Simulation summary

PET-OMat-S (machine-learned potential) predicts that Fe2Ni3Pd4 in C2/m, no. 12 has a cell volume per atom of 13 A^3/atom. HSE06 predicts that Mg4Nb2O9 in P321, no. 150 (P321 site ordering, fraction of unlike pairs = 8%) has a calculated minimum vertical band gap of 3.583 eV and a relative energy E_rel (reference: P-3c1 ordering) of 136.3 meV atom⁻¹. HSEsol predicts that PbMgSn2Se4 in Cmmm, no. 65 has a cell volume per atom of 25 A^3/atom. LDA predicts that 87R-SiC in R3m (+2.4% biaxial strain in the (0001) plane, other dimensions held) has a calculated energy band gap of 1.8 eV. When unstrained SiC (4H, P63mc) is measured, the band gap is 3.2 eV (indirect).